Simulation summary

Formula; System; Method; Remark; Core-level C 1s binding-energy shift (relative to C bonded to 2 H, O and C in gaseous Hf(OEt)4) [eV]; Initial-state part of the C 1s shift (relative to C bonded to 2 H, O and C in gaseous Hf(OEt)4) [eV]; Final-state (screening) part of the C 1s shift (relative to C bonded to 2 H, O and C in gaseous Hf(OEt)4) [eV]
α-cristobalite SiO₂(101) surface with 4.9 single silanol groups per nm²; "C atom (in C8H21HfO4; bonded to 2 H, O and C; C-O 1.42 Å, C-C 1.51 Å; one of 3 alike) of reacted Hf(OEt)4 (turned into C8H21HfO4 (with H from the slab, on O)), surface coverage 0.61 nm⁻²"; r²SCAN ΔSCF on r²SCAN+rVV10 geometries; "not checked against measurements; other products may be lower"; -0.46; 0.27; -0.73